When the etch step (*Si)GeF3 + HF(g) → *SiH + GeF4(g) (HF breaking the last Ge-Si back bond) on hydrogen-terminated silicon (111) with one Si-H bond per top-layer atom (1.15 nm² supercell) is calculated with r2SCAN+rVV10 (remark: its k-points omit Γ, so the gap may be too wide), the highest occupied level of the slab (before the step, relative to vacuum) is -5.98 eV, the lowest unoccupied level of the slab (before the step, relative to vacuum) is -4.55 eV and the highest occupied level of the slab (after the step, with any gaseous product gone, relative to vacuum) is -5.05 eV.
We ran ωB97M(2) with measured sublimation enthalpies on the reaction IrCl(CO)3(g) + 1/6 (CH3)2NNH2(g) → Ir(s) + 1/3 HCN(g) + 3 CO(g) + HCl(g) (remark: the same calculation in ωB97M-V missed its lab check) and found that its reaction enthalpy at 298 K is 2.14 eV.
When a free pair of neutral sulfur and cobalt atoms (lowest unrestricted SCF solution located) is calculated with scalar-relativistic r2SCAN, the expectation value of S² (1.8 Å apart) is 3.77.
When gaseous Ni(OAc) (name: (acetato)nickel) is calculated with binary-encounter-Bethe (BEB) theory on Hartree-Fock orbitals with an ωB97M-V threshold (remark: not checked against measurements; Hartree-Fock's electronic state may differ from DFT's), the total electron-impact ionization cross section at 70 eV is 9.83 Å², the total electron-impact ionization cross section at 100 eV is 10.3 Å², the total electron-impact ionization cross section at 200 eV is 9.23 Å², the total electron-impact ionization cross section at 500 eV is 6.13 Å² and the total electron-impact ionization cross section at 1000 eV is 3.93 Å².